r²SCAN with semicore states predicts that an O atom (bonded to 2 Ga and 1 Zn at 1.86 to 1.97 Å) in a-InGaZnO4 (cooling rate 270 K/ps) (no defects, quench #4) (remark: such values missed their lab check; a learned potential made the glass) has a quadrupole coupling C_Q of ¹⁷O of 4.64 MHz.